First-principles data

Within r2SCAN, a Cu atom occupying a Pt lattice site in NbPtSi in Pnma (sublattice concentration 1/8) is found to have a DOS within ~0.4 eV of E_F of 0.481 states/eV per atom. Within HSE06, a W atom occupying a Cr lattice site in Cr3C2 in R-3c (sublattice concentration 1/24) is found to have a DOS within ~0.4 eV of E_F of 0.661 states/eV per atom. Within HSE12, Pt4AuSn in P21/m is found to have a DOS within ~0.4 eV of E_F of 0.320 states/eV per atom. FeNi3B2 in C2 was studied in HSE06, where its DOS within ~0.4 eV of E_F equals 0.293 states/eV per atom, its spin polarization near E_F equals -25.63 % and its largest local spin magnetic moment μ_spin equals 2.917 Bohr magnetons. A Ta atom occupying a Hf lattice site in HfNiAuAl in P-3m1 (sublattice concentration 1/8) was studied in r²SCAN+SOC, where its DOS within ~0.4 eV of E_F equals 0.421 states/eV per atom. Within r²SCAN+SOC, Au6AgSn8 in R-3 is found to have a DOS within ~0.4 eV of E_F of 0.389 states/eV per atom. A Ru atom occupying a Pt lattice site in L12 Fe3Pt (sublattice concentration 1/8) was studied in PBEsol, where its DOS within ~0.4 eV of E_F equals 1.362 states/eV per atom, its spin polarization near E_F equals -11.64 % and its largest local spin magnetic moment μ_spin equals 2.564 Bohr magnetons. Within HSE06, neutral antisite Mg on the Mo sublattice in MgMo2Si2 in P4/mbm (30-atom supercell) is found to have a DOS within ~0.4 eV of E_F of 0.140 states/eV per atom.